Cu24Ti3IrMo4Se32 in Cm by r²SCAN → shear modulus G 17 GPa, elastic modulus 44 GPa
Ca3YTe4 in Cmmm by r2SCAN+rVV10 → shear modulus G 30 GPa, elastic modulus 74 GPa
ordered LaSe1.75S0.25 in P1 by r2SCAN+rVV10 → shear modulus G 39 GPa, elastic modulus 98 GPa
LaRhI in P-3m1 by r2SCAN+rVV10 → shear modulus G 14 GPa, elastic modulus 38 GPa
BaPd2Zn3 in Cmcm by r²SCAN → shear modulus G 24 GPa, elastic modulus 65 GPa
Li3AlSiO5 in Pna21 by r²SCAN → shear modulus G 58 GPa, elastic modulus 142 GPa
BaAu2S2 in I41/amd by r²SCAN → shear modulus G 10 GPa, elastic modulus 28 GPa
W3P in I-42m by r²SCAN → shear modulus G 116 GPa, elastic modulus 309 GPa
Pb3(PO4)2 in C2/c by r²SCAN → shear modulus G 23 GPa, elastic modulus 57 GPa
Co3Al3Si4 in Im-3m by r²SCAN → shear modulus G 61 GPa, elastic modulus 162 GPa
Y2Se5O13 in P-1 by r2SCAN+rVV10 → shear modulus G 24 GPa, elastic modulus 60 GPa
Pd7Ag2 in P-31m by r²SCAN → shear modulus G 53 GPa, elastic modulus 142 GPa
ZrVO4 in P2/c by r2SCAN+U+rVV10 → shear modulus G 102 GPa, elastic modulus 268 GPa
Cd2TeS in P3m1 by r2SCAN+rVV10 → shear modulus G 14 GPa, elastic modulus 38 GPa
AgHg2GaS4 in I-42m by r2SCAN+rVV10 → shear modulus G 15 GPa, elastic modulus 42 GPa
PdCu3 in R-3m by r²SCAN → shear modulus G 61 GPa, elastic modulus 163 GPa
TeBrCl in P21/c by r2SCAN+rVV10 → shear modulus G 9 GPa, elastic modulus 21 GPa
Zn7Ta8WO28 in P1 by r²SCAN → shear modulus G 54 GPa, elastic modulus 141 GPa
ordered Ba0.5Ca0.5V2N4 in P-31m by r²SCAN → shear modulus G 52 GPa, elastic modulus 133 GPa
Sr3Ga3N5 in P-1 by r²SCAN → shear modulus G 49 GPa, elastic modulus 127 GPa
Ge5Se7 in C2/m by r2SCAN+rVV10 → shear modulus G 18 GPa, elastic modulus 44 GPa
Pd8InSb2 in C2/m by r²SCAN → shear modulus G 34 GPa, elastic modulus 93 GPa
Lu2Ir3B6 in Cmmm by r²SCAN → shear modulus G 141 GPa, elastic modulus 355 GPa
YAu2 in I4/mmm by r2SCAN+rVV10 → shear modulus G 42.6 GPa, elastic modulus 114 GPa